According to LAK, In3GaP4 [Amm2] (C2 order) (remark: doubtful: it includes the strain energy of another functional's geometry) has an energy relative to the Amm2 ordering of -0.654 meV atom⁻¹.
At the TPSS level, orthorhombic WRu$_{3}$O$_{8}$ [Pmmm, #47] (biaxial ε$_{∥}$ = +0.5%, (001) plane) shows a mean density of states in a window of roughly ±0.4 eV centred on E$_{F}$ of 0.720 states/eV per atom.
At the DFT-PBE level, tetragonal Ba$_{3}$Mg$_{2}$Bi$_{3}$ [P$\bar{4}$m2, #115] shows a formation energy per atom of -0.46 eV per atom.
According to DFT (r2SCAN), orthorhombic MnNiPt$_{2}$O$_{6}$ [Pbam, #55] has a max. atomic spin moment m$_{s}$ of 3.410 μ_B.
At the PET-MAD-S 1.6 (machine-learned potential) level, tetragonal Zn$_{4}$PtSeTe$_{4}$ [P4mm, #99] shows a mean atomic volume of 24.1 A^3/atom.
At the EAM (force field) level, WMo3 [P2/m] (+3% biaxial strain in the (001) plane) shows a mean atomic volume of 16.3 A^3/atom.
At the MACE-MPA-0 (machine-learned potential) level, monoclinic AuInSn [Cm, #8] (remark: without LO-TO splitting) shows a highest optical phonon frequency at Γ of 128 cm-1.
According to PET-MAD-S 1.6 (machine-learned potential), tetragonal GaAl$_{2}$As$_{3}$ [I$\bar{4}$m2, #119] (uniaxial strain ∥ [001]: +1%) has a mean atomic volume of 23.0 A^3/atom.